Calculated properties

- Ba6AgO2 in C2/m, (30-2) surface: r2SCAN surface energy σ 0.34 J m-2
- ordered Ba$_{0.8}$Sr$_{0.2}$O in R$\bar{3}$m: HSE06 calculated bandgap 3.46 eV
- IrNi$_{3}$Y$_{4}$ in Pmm2: r2SCAN modulus of rigidity 28 GPa, Young's modulus 76 GPa
- defect chalcopyrite Ga$_{2}$HgTe$_{4}$ in I$\bar{4}$: r2SCAN bulk modulus B 31 GPa
- SnCdCu$_{2}$SeS$_{3}$ in Cm: r2SCAN+rVV10 bulk modulus B 72 GPa
- RbLaO2 in R-3m: r2SCAN modulus of rigidity 37 GPa, Young's modulus 94 GPa
- stannite-type SnMgCu$_{2}$S$_{4}$: r2SCAN V/N 20.6 Å3/atom
- PN$_{2}$H in P2$_{1}$2$_{1}$2$_{1}$: strained cells' stresses (r2SCAN) longitudinal (P-wave) modulus fed into AMSET 150 GPa